1. Sr2Zr3O8 [C2/m]: rVV10 mh* (harmonic average over directions) 2.233 m0
2. Cd4MgBeS2Se4 [Cm, No. 8]: r²SCAN+rVV10 mh* (harmonic average over directions) 0.386 m0, mixing enthalpy with respect to P3m1 Cd2BeSSe2 and P3m1 Cd2MgSSe2 -0.971 meV atom⁻¹
3. RbScSe2 [R-3m]: r²SCAN mh* (harmonic average over directions) 0.420 m0
4. Sr2NF [R-3m, No. 166]: BLYP (remark: doubtful) mh* (harmonic average over directions) 2.839 m0
5. MgHgZn2Se4 [R3m, No. 160]: GGA-PBEsol mh* (harmonic average over directions) 0.171 m0, GH 19.10 GPa, polycrystalline Young's modulus (Hill) 51.37 GPa, elastic tensor component C11 82.10 GPa, elastic tensor component C12 43.52 GPa
6. Cd4HgZnTe6 [P3m1, No. 156]: DFT-LDA mh* (harmonic average over directions) 0.119 m0
7. KSeO2Br [P21/m]: GGA-PBEsol (remark: doubtful) mh* (harmonic average over directions) 0.587 m0
8. BeCd4SeTe4 [R3m, No. 160]: GGA-PBEsol mh* (harmonic average over directions) 0.196 m0
9. AgAuTlBiCl6 [R3, No. 146]: DFT-LDA (remark: doubtful) mh* (harmonic average over directions) 4.219 m0
10. SrYNO [P4/mmm]: GGA-PBEsol mh* (harmonic average over directions) 0.247 m0, GH 90.11 GPa, polycrystalline Young's modulus (Hill) 219.2 GPa, elastic tensor component C11 267.9 GPa, elastic tensor component C12 86.09 GPa
11. HfZrSn2O8 [Immm, No. 71]: r²SCAN mh* (harmonic average over directions) 1.720 m0, frequency of the highest optical mode at Γ in the computed cell 771.6 cm^-1, mixing enthalpy with respect to Cmmm HfSnO4 and Cmmm ZrSnO4 0.134 meV atom⁻¹
12. MgGa2GeN4 [I-42m, No. 121]: r²SCAN mh* (harmonic average over directions) 0.560 m0